First-principles data

According to r²SCAN, Mn6O (space group P-31m, No. 162) has a V/N of 9.9 Å³/atom.
According to PBE+U, GdCu2Al10 (space group Cmcm) has a ΔHf of -0.15 eV/atom.
At the HSE06@PBE level, dolomite-type CaB2SnO6 shows a calculated minimum direct energy gap of 6.140 eV.
At the PET-OMat-S (machine-learned potential) level, YHg (space group R-3m, No. 166) shows a ΔHf of -0.39 eV/atom.